HSE06 gives a C-for-O substitution paired with a Mg-for-Zr substitution in m-zirconium(IV) oxide (charge +1, spin 1/2, on the O site with 3 Zr at a mean 2.09 Å, about C1 symmetry, nucleus: Zr with 7 O at 2.10 to 2.20 Å, 3.36 Å from the atom with the most spin) (remark: this charge is never the stable one; the isotropic part lacks core polarization) an axial ⁹¹Zr hyperfine coupling b (A∥ = a + 2b) of -1.33 MHz.